Crystal  Symmetry  System  Functional  Remark  Result
1T-NbSe2  P-3m1  (0001) surface  r²SCAN+rVV10  -  surface energy 0.21 J/m²
AlSb2Te  No. 123  -  r²SCAN+rVV10  -  net moment 0.00 μB per atom
Mg3HgO4  No. 8  -  DFT-r2SCAN  -  volume 13.1 Å³ per atom
PrAsO4  I41/amd  -  DFT-r2SCAN  -  lattice thermal conductivity along a at 300 K by the Boltzmann equation in r2SCAN 9.89 W/(m K); lattice thermal conductivity along b at 300 K by the Boltzmann equation in r2SCAN 9.89 W/(m K); lattice thermal conductivity along c at 300 K by the Boltzmann equation in r2SCAN 14.35 W/(m K); free path beyond which half of the heat is carried at 300 K by the Boltzmann equation in r2SCAN 43.5 nm; mean lattice thermal conductivity with one isotope of each element at 300 K by the Boltzmann equation in r2SCAN 11.39 W/(m K); share of the heat-carrying phonons' scattering that is by four-phonon collisions at 300 K by the Boltzmann equation in r2SCAN 6.0 %
LiBiSi2O6  C2/c  -  DFT-r2SCAN  -  bulk modulus 78 GPa
BiSbTe2S  No. 160  -  a photodiode's simulation (drift-diffusion, with HSE06's gap and AMSET on r²SCAN's bands)  without piezoelectric scattering  photodiode bandwidth 6.35 GHz; bandwidth-efficiency product 6.35 GHz; saturation current density 6068.6 A/cm²
Pb2GeTeSe2  No. 156  -  r²SCAN+rVV10  -  volume 28.4 Å³ per atom
Ca4Rh3  I-43d  (110) surface  DFT-r2SCAN  -  surface energy 0.14 J/m²
Ca2CuAl2  No. 71  -  DFT-r2SCAN  -  energy of formation -0.25 eV per atom
BaPbAl4O8  Pm  -  DFT-HSE06  -  calculated least direct gap 5.85 eV; calculated band gap with spin-orbit coupling 5.19 eV; density 4.70 g/cm³; energy above competing phases 3 meV/atom
Rb2PuSe3  No. 12  -  r²SCAN+rVV10  -  volume 33.0 Å³ per atom
Cr2TeO6  P42/mnm  -  DFT-r2SCAN  -  strength of the strongest infrared line 2499 km/mol per formula unit; strength per volume of all the infrared lines 78.45 km/mol per Å³; share of the strongest infrared line in the strength of all 34 %; highest vibration at Γ, without the longitudinal shift 779 cm⁻¹
Cs2Pd3Se4  No. 69  -  DFT-HSE06  -  calculated least direct gap 2.20 eV; density 5.49 g/cm³; energy above competing phases -114 meV/atom
Gd2SeI2  No. 166  -  r²SCAN+rVV10  -  density 6.73 g/cm³; energy above competing phases -17 meV/atom; cohesive energy 4.60 eV/atom; states at Fermi level 0.21 per eV per atom
CaFe2O4-type CaCo2O4  -  -  r²SCAN, Reuss's bound at 300 K  -  Reuss bulk modulus at 300 K by r2SCAN 206.3 GPa
SrLaMgTaO6  No. 4  carriers: electrons  DFT-HSE06  -  least vertical distance from the electrons' band to the next, near its edge, in HSE06, up to 5 eV 0.07 eV